Cu2SnBr6 [R-3], at 4 GPa; optB88-vdW; cell volume per atom 25 A^3/atom
RuTa₃ [Cmcm, No. 63]; GGA-PBEsol; electron-phonon coupling strength λ 0.267; 300 K electron mean free path 11.54 nm
Mn₃Nb₂Sc [P4/mmm, No. 123]; r²SCAN (remark: doubtful: the run may have ended in a false, metastable or unconverged electronic or spin state; without LO-TO splitting); ω_max(Γ) 269 1/cm
Cr₂MnZr [F4̄3m, No. 216]; BEEF-vdW; formation enthalpy 0.2 eV per atom
InW₃ [Pm3̄n, No. 223]; r²SCAN; formation enthalpy 0.4 eV per atom
Al₃Pt₂Ru₂Ti [P4mm, No. 99]; HSE; formation enthalpy -1.1 eV per atom
SnZr₂ [I4/mcm, No. 140]; DFT-LDA; softest optical mode frequency at q = 0 (negative if unstable) 74.01 1/cm
Mg3HgTe4 [P-43m]; HSE; cell volume per atom 34 A^3/atom